First-principles data

When C11b NbSi2 ((001) plane strained biaxially by +0.5%) is calculated with PET-OMat-S (machine-learned potential), the lowest zone-center optical phonon frequency (negative if imaginary) is 233.2 cm⁻¹.
We ran DFT-PBEsol on LiCuI2 in Pmn21, orthorhombic and found that its lowest zone-center optical phonon frequency (negative if imaginary) is 29.54 cm⁻¹ and its direction-averaged optical dielectric constant is 4.646.